Computed values

r²SCAN+rVV10 predicts that the chalcopyrite-type zinc tin antimonide(110) surface has a surface formation energy of 0.66 J/m2.

r²SCAN+U ΔSCF, scaled to measurement gives strontium thiogallate (SrGa<sub>2</sub>S<sub>4</sub>) [Fddd] an estimated lowest 4f→5d absorption energy of Ce³⁺ of 3.00 eV.

r2SCAN meta-GGA predicts that the (11-20) surface of BaCa7Mg4O12 [P3m1] has a surface formation energy of 0.82 J/m2.

HSE06 hybrid DFT gives lanthanum orthoantimonate (LaSbO<sub>4</sub>) [P2<sub>1</sub>/c] a computed bandgap energy of 5.00 eV.

r2SCAN meta-GGA gives ordered Zr<sub>0.8</sub>Ti<sub>0.2</sub>N [I4/m] a crystallographic density D<sub>x</sub> of 6.91 g/cm³, an energy relative to the most stable decomposition products of 49 meV atom⁻¹, an atomisation energy per atom of 7.04 eV per atom and a N(E<sub>F</sub>) of 0.37 per eV per atom.

r2SCAN meta-GGA predicts that Rb<sub>2</sub>Au<sub>12</sub>Sn<sub>7</sub> [P-3] has a bulk modulus B of 70 GPa.

r2SCAN meta-GGA predicts that Ru<sub>63</sub>Pt [Fmm2] has a bulk modulus B of 339 GPa.

r2SCAN meta-GGA predicts that half-Heusler NbCoSb [F-43m] has a volume of 17.5 Å3/atom.